{"formula": "amorphous HfO2 with 6.7 OH per nm²", "case": "reaction O-H* + Hf(OiPr)4 → O-Hf(OiPr)3* + iPrOH (Hf(OiPr)4 = tetraisopropoxohafnium) at a full inhibitor layer of bis(dimethylamino)dimethylsilane (bound by SiMe2(NMe2)2 + H* → SiC4H12N* + C2H7N; 1.7 per nm²), less one molecule per cell,, 1.19 nm² cell, gas at 10 Pa", "xc": "transition-state theory on optB88-vdW//r2SCAN+rVV10", "remark": "not checked against measurements; one patch of a glass that a learned potential made; with estimated vibrations", "log10(k_rev/s⁻¹) at 250 °C": 8.0, "Ea,des of the gaseous product at 250 °C (Arrhenius) [eV]": 0.73, "log10 k in s⁻¹ for the product desorption step at 250 °C": 10.3, "lg of the reactive collision probability at the surface at 250 °C": 0.0}